DFT results

Cd1 S2 Zn1 [Cm, no. 8] | DFT-r2SCAN | refractive index for light polarized along the b axis: 2.337 | RI for light linearly polarised in the direction θ = 86° (from z), φ = 0° (from x): 2.342 | RI for light linearly polarised in the direction θ = 4° (from z), φ = 180° (from x): 2.358
As1 S3 Y1 [Ama2, no. 40] | r2SCAN and r2SCAN+rVV10 | refractive index na (E ∥ a): 2.369 | refractive index for light polarized along the b axis: 2.444 | refractive index for light polarized along the c axis: 2.419
Ga2 Si1 Te1 [I-42d, no. 122] | DFT-r2SCAN | refractive index n⊥ for polarisation normal to c: 3.506 | refractive index for light polarized along the c axis: 3.468
B2 Bi1 H1 O5 [P31, no. 144] | DFT-r2SCAN | refractive index n⊥ for polarisation normal to c: 1.980 | refractive index for light polarized along the c axis: 1.983
MgHgSeS [R3m] | DFT-r2SCAN | refractive index n⊥ for polarisation normal to c: 2.632 | refractive index for light polarized along the c axis: 2.438
pharmacolite (CaHAsO4·2H2O) | r2SCAN and r2SCAN+rVV10 | RI for light linearly polarised in the direction θ = 6° (from z), φ = 0° (from x): 1.605 | RI for light linearly polarised in the direction θ = 84° (from z), φ = 180° (from x): 1.620 | refractive index for light polarized along the b axis: 1.621; vs observed: refractive index 1.589 (pharmacolite, at 589 nm, single listed index)
Al1 In3 N4 [Cm, no. 8] | DFT-r2SCAN | RI for light linearly polarised in the direction θ = 35° (from z), φ = 180° (from x): 2.573 | refractive index for light polarized along the b axis: 2.595 | RI for light linearly polarised in the direction θ = 55° (from z), φ = 0° (from x): 2.629
B2 Cu2 S3 Se1 [C2, no. 5] | DFT-r2SCAN | RI for light linearly polarised in the direction θ = 86° (from z), φ = 0° (from x): 2.802 | refractive index for light polarized along the b axis: 2.837 | RI for light linearly polarised in the direction θ = 4° (from z), φ = 180° (from x): 2.887
BaPd(IO3)4 [P1] | DFT-r2SCAN | RI for light linearly polarised in the direction θ = 90° (from z), φ = 176° (from x): 1.793 | RI for light linearly polarised in the direction θ = 80° (from z), φ = 86° (from x): 1.995 | RI for light linearly polarised in the direction θ = 10° (from z), φ = −94° (from x): 2.110
Ag1 Tb1 Te2 [P-421m, no. 113] | DFT-r2SCAN | refractive index n⊥ for polarisation normal to c: 3.199 | refractive index for light polarized along the c axis: 3.065
Ge4 Se3 Te1 [Pmn21, no. 31] | DFT-r2SCAN | refractive index na (E ∥ a): 6.159 | refractive index for light polarized along the b axis: 5.156 | refractive index for light polarized along the c axis: 5.032
MgAl2Te4 [I-42m] | DFT-r2SCAN | refractive index n⊥ for polarisation normal to c: 2.554 | refractive index for light polarized along the c axis: 2.478
K3 Li1 Na2 O6 Te1 [Cc, no. 9] | DFT-r2SCAN | RI for light linearly polarised in the direction θ = 38° (from z), φ = 180° (from x): 1.654 | RI for light linearly polarised in the direction θ = 52° (from z), φ = 0° (from x): 1.674 | refractive index for light polarized along the b axis: 1.687
Ga2 Mg1 Te4 [I-42m, no. 121] | r2SCAN and r2SCAN+rVV10 | refractive index n⊥ for polarisation normal to c: 2.869 | refractive index for light polarized along the c axis: 2.762
H3 Li1 O5 S1 [Pna21, no. 33] | DFT-r2SCAN | refractive index na (E ∥ a): 1.501 | refractive index for light polarized along the b axis: 1.513 | refractive index for light polarized along the c axis: 1.468
Sc3VO7 [C2221] | DFT-r2SCAN | refractive index na (E ∥ a): 2.371 | refractive index for light polarized along the b axis: 2.436 | refractive index for light polarized along the c axis: 2.420
P2 Se6 Sn1 [R3, no. 146] | r2SCAN and r2SCAN+rVV10 | refractive index n⊥ for polarisation normal to c: 3.046 | refractive index for light polarized along the c axis: 2.483
As4 Cd1 Si2 Zn1 [I-4, no. 82] | DFT-r2SCAN | refractive index n⊥ for polarisation normal to c: 3.356 | refractive index for light polarized along the c axis: 3.375
Ag3TaTe2Se2 [Cmm2] | DFT-r2SCAN | refractive index na (E ∥ a): 2.473 | refractive index for light polarized along the b axis: 2.454 | refractive index for light polarized along the c axis: 2.410
KSb4F13 [I-4] | DFT-r2SCAN | refractive index n⊥ for polarisation normal to c: 1.605 | refractive index for light polarized along the c axis: 1.611
Al2 Ge1 La6 S14 [P3, no. 143] | DFT-r2SCAN | refractive index n⊥ for polarisation normal to c: 2.518 | refractive index for light polarized along the c axis: 2.473
rhombohedral cesium germanium bromide | r2SCAN and r2SCAN+rVV10 | refractive index n⊥ for polarisation normal to c: 2.261 | refractive index for light polarized along the c axis: 2.234
Hg2 Mg1 S3 [Cmc21, no. 36] | DFT-r2SCAN | refractive index na (E ∥ a): 2.492 | refractive index for light polarized along the b axis: 2.502 | refractive index for light polarized along the c axis: 2.521
orthorhombic silver indium sulfide | DFT-r2SCAN | refractive index na (E ∥ a): 2.529 | refractive index for light polarized along the b axis: 2.517 | refractive index for light polarized along the c axis: 2.556; vs observed: AgInS2 (chalcopyrite, I-42d): refractive index 2.5